Simulation summary

With HSE06, we obtain for CoIn2SiO6 (space group R3) a computed electronic band gap of 3.01 eV.
With HSE06+D3(BJ), we obtain for ReW3S7Te (space group P3m1) a computed electronic band gap of 0.00 eV.
With HSE06, we obtain for H4MnO2Cl2 (space group C2/m) (+1.5% uniaxial strain along [001]) (remark: not the ground state) a computed electronic band gap of 5.06 eV.
Calculations on Sr3RuFe2O9 (space group P-3m1) with PBEsol yield a computed electronic band gap of 0.00 eV.
Calculations on tetragonal NbCsRb2O4 (space group I-42m) (strained +4.5% in shear between [001] and [100]) with M06-SX yield a computed electronic band gap of 5.03 eV.
With r2SCAN, we obtain for Ca4P2ClI (space group R-3m) a computed electronic band gap of 1.91 eV.
Calculations on trigonal MnSrSO6 (space group P312) with evGW0@r2SCAN yield a computed electronic band gap of 3.96 eV.
With HSE06, we obtain for FeCo2Ir2ZnGa2 (space group P-4m2) a computed electronic band gap of 0.00 eV.
With r2SCANh, we obtain for orthorhombic LaPS (space group Pnma) (uniaxially strained by +3% along [100], zero transverse strain) a computed electronic band gap of 0.86 eV.
Calculations on orthorhombic Ni2PtFe3 (space group Cmmm) (strained +3.6% in shear between [001] and [100]) with PBEsol yield a computed electronic band gap of 0.00 eV.
Calculations on orthorhombic Al4AuCo2 (space group Imm2) with HSE06 yield a computed electronic band gap of 0.00 eV.
Calculations on hexagonal MoTa2S4Se2 (space group P-6m2) (biaxially strained by -1.5% in the (0001) plane) with HSE06 yield a computed electronic band gap of 0.00 eV.
Calculations on monoclinic Y2O3 (at 20 gigapascals) with WC yield a computed electronic band gap of 4.21 eV. In the lab, Y2O3 (Ia-3) at ambient pressure shows a band gap of 5.6 eV (approximate).
With HSE06, we obtain for orthorhombic B8P6SbAs (space group Amm2) a computed electronic band gap of 1.72 eV.
With HSE06, we obtain for MgHg4STe4 (space group Imm2) a computed electronic band gap of 0.30 eV.
Calculations on orthorhombic ZnTa3N (space group Cmcm) (at 6 gigapascals) with HSE06 yield a computed electronic band gap of 0.00 eV.